Task: estimate the PBEsol result for a sheet of HfTaTe4 (+3% biaxial strain in its plane).
Answer: work function 4.61 eV